First-principles data

Q: What does DFT-r2SCAN give for interstitial F next to interstitial H in monoclinic HfO2 (space group P21/c) (charge +1, C1 symmetry)?
A: The d(H–O) at the defect is 0.973 Å, the d(H···O) from the defect H to the closest acceptor it faces is 1.85 Å, the d$_{min}$(F–O) at the defect is 2.143 Å and the net μ$_{spin}$ is 1 μB.

Q: What does r2SCAN on r2SCAN+rVV10 geometries give for the reaction Si-O + H2 → Si-H + H-O of one molecule with one Si-O bond in non-crystalline SiO$_2$ (for cleavage of one 1.62 Å bond selected for a low transition-state energy, where the attacked Si has 4 O neighbors and the departing O has 2 Si neighbors, with an Si–O–Si angle of 132°) (remark: barely checked against measurements; a learned potential made the glass; probably about 0.2 eV too low, to judge by coupled cluster on molecules)?
A: The TS energy (relative to the isolated molecule and bare glass) is 2.16 eV and the activation energy E$_a$ from the lowest-energy pre-reaction state at the bond is 2.17 eV.

Task: estimate the rev-vdW-DF2//r2SCAN+rVV10 result for the etch step *Zr + *OH + HF(g) → *Zr-F + H2O(g) (HF turning OH into H2O) on hydroxylated monoclinic ZrO2(-111), with 2.3 terminal OH, 2.3 bridging OH and 2.3 H2O per nm² (1.33 nm² supercell) (remark: not checked against measurements).
Answer: pre-reaction adsorption energy (negative = favorable) -0.80 eV, energy of the separated products relative to the separated reactants -0.30 eV, reaction energy from separated reactants to separated products at the most favorable site found -0.47 eV and energy change on forming the adsorbed products from the separated reactants -1.35 eV

Q: What does transition-state theory on optB88-vdW//r2SCAN+rVV10 give for the reaction Ru(EtCp)2 → C14H17Ru* + H* (by C-H scission; Ru(EtCp)2 = bis(ethylcyclopentadienyl)ruthenium) at a full inhibitor layer of pyridine (bound by pyridine → C5H4N* + ½ H2; 4.6 per nm²) on bare Mo(110) (1.54 nm² cell, gas at 10 Pa) (remark: not checked against measurements; the inhibitors move aside, over an unknown barrier; with estimated vibrations)?
A: The Arrhenius activation energy for reaction from the adsorbed state (250 °C) is 1.74 eV, the decadic logarithm of the rate coefficient in s⁻¹ for reaction out of the adsorbed state at 250 °C is -3.9, the log10 of the reverse rate constant in s⁻¹ at 250 °C is 8.6 and the log10 of the reaction probability at 250 °C is -14.2.

Task: estimate the ωB97X-D3(BJ) result for the transition state of the gas-phase silylation Pt(acac)2 + SiH4 → Pt(SiH3)(acac) + Hacac (singlet path, step 2 of 2; Hacac: acetylacetone (enol), acac: acetylacetonate).
Answer: magnitude of the imaginary wavenumber 79 1/cm, platinum–hydrogen interatomic distance for the additional bond joining the reactants 1.56 Å, Mayer bond order of the additional Pt–H bond between the two reactants 0.65 and Hirshfeld charge of the first reactant fragment -0.02 e

Task: estimate the rev-vdW-DF2 result for the conversion of adsorbed CH$_2$CHC(O)CHCHCHCH and adsorbed oxygen into adsorbed CH$_2$CHC(O)CHCHCHC and adsorbed OH on Ni(111) (remark: this method missed its lab check; close to its periodic image, so may depend on the cell's size).
Answer: barrier height from the separately adsorbed reactants 1.28 eV

Task: estimate the r2SCAN+rVV10 result for wurtzite AlN with 41.7% Y on the cation sublattice (fully relaxed, one Al$_{28}$Y$_{20}$N$_{48}$ SQS, uniform switching through the layered hexagonal (P6_3/mmc) structure).
Answer: ferroelectric polarization P$_s$ along c, half of the total reversal 2P_s 98.3 μC cm⁻², average anion displacement relative to the cations 1.072 Å and anion effective charge Z$_{eff}$ averaged over its displacement -3.01 e

Task: estimate the r2SCAN on HSE06 geometries result for a $\mathrm{Co_{Ga}}$ center in monoclinic gallium oxide (charge -1, spin 3/2, on the Ga site with 6 O at a mean 2.00 Å, about Cs symmetry, nucleus: Co with 6 O at 2.00 to 2.18 Å, part of the defect and with the most spin) (remark: transition-metal guests' couplings missed their lab check; the orbital term is left out, and may be large; in a test radical the isotropic part was over 25% off the all-electron value).
Answer: isotropic hyperfine coupling constant of ⁵⁹Co -149 MHz and axial hyperfine interaction constant b for Co-59 (A∥ = a + 2b) -24.0 MHz

Task: estimate the DFT-r2SCAN result for an O atom (bonded to 2 In and 2 Ga; 3.33 Å from the defect) at interstitial H (charge +1; as a hydroxyl; nearest metals Ga at 2.4 Å, Ga at 2.4 Å, In at 2.9 Å, In at 3.1 Å and Ga at 3.1 Å) in amorphous mixed oxide of indium, gallium and zinc in the atomic proportions 2:2:1 (remark: not checked against measurements; a learned potential made the glass; without the cell's charged background, about 0.2 eV higher per unit of positive charge; with the core hole its sign may differ).
Answer: initial-state O 1s core-level shift (CLS) from the mean O binding energy in the defect-free film 0.58 eV and initial-state O 1s core-level binding energy shift relative to the same atom in the defect-free structure 0.17 eV

Q: What does PBEsol ΔSCF on r2SCAN+rVV10 geometries give for a surface Al atom (bonded to 6 Ni and 2 Al, and to F of the adsorbate; 0.1 Å above the adsorbate-free surface's top heavy atom) beside reacted hexafluorobutadiene (split into 2 × F (on Al) and C4F4 (on Al and Ni)) on clean (110) surface of NiAl (adsorbate coverage of 1.08 per nm²) (remark: its lab check passed, but had no case like this; its calibration, in a metal, may not carry over; other products may be lower)?
A: The aluminum 2p3/2 electron binding energy below the Fermi level after calibration against a single experimental peak is 72.86 eV.

Task: estimate the transition-state theory on r2SCAN+rVV10 result for bis(ethylcyclopentadienyl)ruthenium adsorbed on a full inhibitor layer of trimethoxy(propyl)silane (bound by Si(nPr)(OMe)3 → SiC5H13O2* + CH3O*; 1.7 per nm²), less one molecule per cell, on bare TiN(100) slab (1.78 nm² supercell, gas pressure 10 Pa) (remark: not checked against measurements; its electronic state is in doubt; with estimated vibrations).
Answer: base-10 logarithm of the equilibrium fractional coverage of the intact adsorbate at 250 °C, without reactions -4.8

Q: What does LAK on r2SCAN geometries give for an H atom (neighbours Zn at 1.80 Å (which has 3 O), In at 1.87 Å (4 O); nearest O at 2.79 and 2.91 Å) at an O vacancy holding one H (charge 0; as H on metal; the missing O was bonded to 2 In and 1 Zn; nearest metals Zn at 1.9 Å, In at 2.2 Å, In at 2.2 Å, In at 3.2 Å and Zn at 3.2 Å) in low-density amorphous InGaZnO$_4$ (5.53 g/cm³) (remark: not checked against measurements; a learned potential made the glass; it may ionize in a larger cell; this form is never the stable one in HSE06)?
A: The ¹H isotropic hyperfine coupling constant is 39.1 MHz, the principal hyperfine parameter A$_{ii}$ of ¹H (smallest in magnitude) is 34.7 MHz, the intermediate-magnitude principal value of the ¹H hyperfine tensor is 35.3 MHz and the ¹H hyperfine coupling tensor principal component (largest in magnitude) is 47.2 MHz.

Q: What does r2SCAN+rVV10 give for the etch step (*Ge)3GeH + H2O(g) + H2O(g) → (*Ge)2GeH(OH) + *GeH + H2O(g) (H2O breaking the Ge-Ge back bond, with a second H2O as the proton's relay) on Ge(111), with one H on each top Ge atom (1.25 nm² cell)?
A: The ZPE correction to E$_a$ (adsorbed state → TS) is -0.10 eV, the vibrational zero-point correction to the saddle-point energy relative to the infinitely separated reactants is 0.03 eV, the ZPE correction to the coadsorption energy of both molecules before reaction is 0.13 eV and the zero-point vibrational energy (ZPVE) correction to the reaction energy, with reactants and products at infinite separation is 0.00 eV.

Task: estimate the PBE0-D3(BJ) result for the gas-phase reaction NbCl4(SH) → NbCl4 + SH (remark: not checked against measurements).
Answer: bond dissociation enthalpy, ΔH_298 213.8 kJ/mol and ΔS of reaction at T = 298 K and p = 1 bar 159 J/(mol K)

Task: estimate the HSE06 ΔSCF result for a C atom (bonded to 1 C at 1.69 Å and 4 Si at 1.78 to 1.88 Å; 1.7 Å from the defect's centre; 1.7 Å into the 4H-SiC from the interface at the Si face (0001) of 4H-SiC) at a C dangling bond (backed by three Si, a C adatom over a second-layer C) (charge +1; at the interface at the Si face (0001) of 4H-SiC) in a stack of SiO$_2$/4H-SiC (polar faces, model 2) (remark: atoms' shifts narrowly missed their lab check; one small model of the interface).
Answer: ΔBE (C 1s, same atom, with defect minus without) 2.20 eV

Q: What does PBEsol ΔSCF on r2SCAN+rVV10 geometries give for a C atom (in C6H18HfN3; bonded to 3 H and N; one of 6 alike) of the adsorbed product of the step O-H* + Hf(NMe2)4 → O-Hf(NMe2)3* + HNMe2 on Si$_{0.5}$Ge$_{0.5}$(100) with OH and H coadsorbed at the Si and Ge sites, respectively, of every dimer, on alternate sides of the row (adsorbate coverage of 0.82 per nm²) (remark: not checked against measurements; one random arrangement of the alloy; the product may have lower forms)?
A: The C 1s ΔBE (ref.: C bound to 3 H and 1 N in gaseous Hf[N(CH3)2]4) is -0.67 eV.